Simulation summary

* amorphous In-Ga-Zn-O (In:Ga:Zn = 2:1:1), O atom (bonded to 3 In and 1 Zn; 3.81 Å from the defect) at interstitial H (charge -1; as a hydroxyl; nearest metals Ga at 2.2 Å, Zn at 2.3 Å, In at 2.4 Å, In at 3.0 Å and In at 3.0 Å): r2SCAN (remark: not checked against measurements; a learned potential made the glass; it may ionize in a larger cell; metals trap two of the electrons, and in HSE06 such forms are almost never as stable as charge +1; without the cell's charged background, about 0.2 eV higher per unit of positive charge; with the core hole its sign may differ) O 1s binding energy shift without final-state effects, relative to the O average in the defect-free film -0.83 eV, initial-state O 1s core-level shift (CLS) from the same atom's binding energy in the pristine structure 0.08 eV
* amorphous In-Ga-Zn-O (In:Ga:Zn = 4:2:3), O atom (bonded to 2 In and 2 Ga; to 2 In and 1 Ga without the defect; 2.90 Å from the defect) at an O vacancy holding one H (charge -1; as H on metal; the missing O was bonded to 1 In, 1 Ga and 2 Zn; nearest metals Ga at 1.7 Å, Zn at 1.9 Å, Zn at 1.9 Å, In at 2.6 Å and Ga at 3.2 Å): r2SCAN (remark: not checked against measurements; a learned potential made the glass; metals trap two of the electrons, and in HSE06 such forms are almost never as stable as charge +1; without the cell's charged background, about 0.2 eV higher per unit of positive charge; with the core hole its sign may differ) O 1s binding energy shift without final-state effects, relative to the O average in the defect-free film -0.32 eV, initial-state O 1s core-level shift (CLS) from the same atom's binding energy in the pristine structure -0.03 eV
* amorphous In-Ga-Zn oxide (In:Ga:Zn = 10:1:1), O atom (bonded to 4 In; 3.77 Å from the defect) (the lower in shift of 2 such) at an O vacancy with one H 3.3 Å away (charge -1; as H on metal; the missing O was bonded to 2 Ga and 1 Zn; the metals nearest to the vacant site are Ga at 1.6 Å, In at 2.0 Å, Ga at 2.2 Å, Zn at 3.3 Å and In at 3.7 Å): r2SCAN (remark: not checked against measurements; a learned potential made the glass; it may ionize in a larger cell; metals trap two of the electrons, and in HSE06 such forms are almost never as stable as charge +1; includes a lasting rearrangement of the glass; without the cell's charged background, about 0.2 eV higher per unit of positive charge; with the core hole its sign may differ) O 1s binding energy shift without final-state effects, relative to the O average in the defect-free film -0.23 eV, initial-state O 1s core-level shift (CLS) from the same atom's binding energy in the pristine structure 0.01 eV
* amorphous In-Ga-Zn-O (In:Ga:Zn = 1:1:4), O atom (bonded to 1 In, 1 Ga and 2 Zn; 3.22 Å from the defect) at interstitial H (charge -1; as a hydroxyl; nearest metals Zn at 2.5 Å, In at 2.6 Å, Zn at 2.9 Å, In at 2.9 Å and Zn at 3.4 Å): r2SCAN (remark: not checked against measurements; a learned potential made the glass; metals trap two of the electrons, and in HSE06 such forms are almost never as stable as charge +1; includes a lasting rearrangement of the glass; without the cell's charged background, about 0.2 eV higher per unit of positive charge; with the core hole its sign may differ) O 1s binding energy shift without final-state effects, relative to the O average in the defect-free film 0.21 eV, initial-state O 1s core-level shift (CLS) from the same atom's binding energy in the pristine structure 0.02 eV
* amorphous In-Ga-Zn-O (In:Ga:Zn = 4:1:1), O atom (bonded to 4 In; 3.76 Å from the defect) at an O vacancy (charge 0; the missing O was bonded to 3 In; nearest metals In at 1.7 Å, In at 2.1 Å, In at 2.5 Å, In at 3.1 Å and In at 3.1 Å): r2SCAN (remark: not checked against measurements; a learned potential made the glass; it may ionize in a larger cell; with the core hole its sign may differ) O 1s binding energy shift without final-state effects, relative to the O average in the defect-free film -0.21 eV, initial-state O 1s core-level shift (CLS) from the same atom's binding energy in the pristine structure -0.08 eV
* amorphous In-Ga oxide (In:Ga = 1:2), O atom (bonded to 3 Ga; 3.31 Å from the defect) at interstitial H (charge -1; as H on metal; nearest metals In at 1.8 Å, In at 1.9 Å, Ga at 2.6 Å, Ga at 3.0 Å and Ga at 3.1 Å): r2SCAN (remark: not checked against measurements; a learned potential made the glass; usually not the lowest form at this charge; includes a lasting rearrangement of the glass; without the cell's charged background, about 0.2 eV higher per unit of positive charge; with the core hole its sign may differ) O 1s binding energy shift without final-state effects, relative to the O average in the defect-free film -0.15 eV, initial-state O 1s core-level shift (CLS) from the same atom's binding energy in the pristine structure -0.21 eV
* glassy Ga₂O₃, O atom (bonded to 2 Ga; to 3 Ga without the defect; 3.16 Å from the defect) at interstitial H (charge -1; as a hydroxyl; nearest metals Ga at 2.4 Å, Ga at 2.4 Å, Ga at 2.9 Å, Ga at 3.3 Å and Ga at 3.4 Å): r2SCAN (remark: not checked against measurements; a learned potential made the glass; metals trap two of the electrons; includes a lasting rearrangement of the glass; without the cell's charged background, about 0.2 eV higher per unit of positive charge; with the core hole its sign may differ) O 1s binding energy shift without final-state effects, relative to the O average in the defect-free film -0.90 eV, initial-state O 1s core-level shift (CLS) from the same atom's binding energy in the pristine structure -0.63 eV
* glassy In₂O₃, O atom (bonded to 4 In; 3.18 Å from the defect) at interstitial H (charge -1; as a hydroxyl; nearest metals In at 2.3 Å, In at 2.7 Å, In at 2.7 Å, In at 2.8 Å and In at 3.1 Å): r2SCAN (remark: not checked against measurements; a learned potential made the glass; it may ionize in a larger cell; metals trap two of the electrons, and in HSE06 such forms are almost never as stable as charge +1; includes a lasting rearrangement of the glass; without the cell's charged background, about 0.2 eV higher per unit of positive charge; with the core hole its sign may differ) O 1s binding energy shift without final-state effects, relative to the O average in the defect-free film -0.22 eV, initial-state O 1s core-level shift (CLS) from the same atom's binding energy in the pristine structure -0.03 eV